According to HSE06, CsKRb₃F₅ (space group Cm) (remark: doubtful: it includes the strain energy of another functional's geometry) has an E_mix (ref. CsRb₄F₅ and CsK₄F₅, both C2/m) of 2.388 meV atom⁻¹.